Computed values

HSE06+D3(BJ) gives the vanadium telluride VTe2 in P63mc a calculated bandgap energy of 0.00 eV.

DFT-PBEsol gives Sn2GePb5 in Cmm2 (+2% biaxial strain in the (001) plane) a calculated bandgap energy of 0.00 eV.

hybrid DFT (HSE06) predicts that the cesium thallium fluoride Cs3TlF4 in R3m (+2% biaxial strain in the (0001) plane, other dimensions held) has a calculated bandgap energy of 5.17 eV.

DD-RSH-CAM gives the silver zinc aluminum sulfide AgZn2AlS4 in I-42m a calculated bandgap energy of 3.77 eV.

hybrid DFT (HSE06) gives the V-Li compound V3Li in Cmmm a calculated bandgap energy of 0.00 eV.

RS-DDH gives KRbMg3GeP4 in P2 (+2.4% uniaxial strain along [001], other dimensions held) a calculated bandgap energy of 1.92 eV.

HSE03 predicts that the Ca-Pd-Ag-Zn compound CaPd2AgZn2 in P-3m1 has a calculated bandgap energy of 0.00 eV.

r2SCAN+D4 gives TeP2O6F2 in P-3 (+1% biaxial strain in the (0001) plane) a calculated bandgap energy of 4.22 eV.